Crystal  Space group  System  Theory  Result
CdGeN2  I-42d  temperature: 300  GGA-PBEsol  largest eigenvalue of the κl tensor at 300 K (Peierls–Boltzmann equation, DFT-PBEsol) 28.34 W/(m·K); lattice thermal conductivity along the least conductive direction at 300 K (BTE, PBEsol) 25.58 W/(m·K); lattice thermal conductivity anisotropy κ_max/κ_min at 300 K (PBEsol, BTE) 1.11; orientation-averaged κph at 300 K with all elements monoisotopic, from PBEsol Boltzmann transport 28.71 W/(m·K); mean frequency-normalised phonon broadening at 300 K from Boltzmann transport with the PBEsol functional 0.7 %; PBEsol BTE phonon MFP at 50% thermal conductivity accumulation at 300 K 338.8 nm
NaInSeS  R3m  -  HSE06  magnetization M 0.00 Bohr magnetons per atom
ScTeBr  Pmmn  -  r2SCAN+D4  crystallographic density Dx 4.56 g/cm3; formation energy with respect to competing phases 23 meV/atom
ZnIn2Se4  Fd-3m  -  r2SCAN+rVV10  formation energy per atom -0.71 eV atom⁻¹